- IrRuV2O8 [P2/m]: BLYP (remark: doubtful: it includes the strain energy of another functional's geometry) alloy formation enthalpy from the P2/m parent compounds Ru3IrO8 and V3IrO8 23.96 meV per atom